Simulation summary

Q: What does r2SCAN+SOC give for Li$_2$ThBi$_2$ (space group P-3m1)?
A: The formation energy from the elements is -0.72 eV/atom.

Q: What does DFT-HSE06 give for Co$_2$AgAl (space group P4/mmm) (remark: doubtful: it relaxed to a cell whose proportions differ from the given one's by over 8%)?
A: The formation energy from the elements is -0.13 eV/atom.